crystal  system  method  remark  result
α-aluminum oxide  Ni-for-Al substitution, charge -1, spin 1, about C3 symmetry, nucleus: O with 3 Al at 1.81 to 1.92 Å and 1 Ni at 1.98 Å, 1.98 Å from the atom with the most spin, mean of 6 alike  HSE06  -  principal component of A(¹⁷O) with the smallest absolute value -15.3 MHz; ¹⁷O HFC principal value A$_{ii}$ (second largest in magnitude) -15.3 MHz; oxygen-17 hyperfine interaction tensor eigenvalue farthest from zero -30.3 MHz; core-polarization contribution to the ¹⁷O isotropic hyperfine coupling constant 3.06 MHz
F/AlN(0001) at θ = 0.75 F per surface Al  surface Al atom (bonded to 3 N, and to C of the adsorbate; 1.9 Å below the adsorbate-free surface's top heavy atom) beside intact adsorbed SiMe3(NMe2), adsorbate coverage of 1.00 per nm²  PBEsol ΔSCF on r2SCAN+rVV10 geometries  its lab check passed, but had no case like this; the slab has an unscreened polarization field; the slab's own field lowers the top's lines by roughly 0.55 eV against the substrate's; its calibration, in a metal, may not carry over; a bond of the surface opens  Al 2p3/2 BE (vs. E$_{vac}$ of the adsorbate-free surface, one-point calibration to experiment) 80.16 eV